DFT results

Task: estimate the PBE0-D3(BJ) result for the gas-phase reaction [Mg(NHtBu)2]2 → 2 Mg(NHtBu)2 (remark: not checked against measurements).
Answer: dissociation enthalpy at 298 K 263.4 kJ/mol and reaction entropy at 298 K and 1 bar 228 J/(mol K)

Task: estimate the r2SCAN-D4//ωB97X-D3(BJ) result for gaseous ZnCl(OSiH3) (name: chloro(siloxo)zinc) (remark: not checked against measurements).
Answer: vertical ionization energy 10.20 eV, adiabatic ionization energy 10.05 eV, vertical electron affinity 0.35 eV, adiabatic electron affinity 1.15 eV and anion vertical detachment energy 2.65 eV